Calculated properties

chalcopyrite ZnGeSb2
functional: r²SCAN+rVV10
magnetization M: 0.00 μB per atom

schiavinatoite (NbBO4)
functional: r²SCAN
degree of cancellation of the positive thermal expansivity contribution by negative-γ phonon modes at T = 300 K (r2SCAN meta-GGA): 3 %
orientationally averaged coefficient of linear thermal expansion αL at 300 K from fully quasiharmonic r²SCAN calculations: 3.4 ppm/°C
mean (∂P/∂T)_V (300–1000 K, r2SCAN): 3.84 MPa/K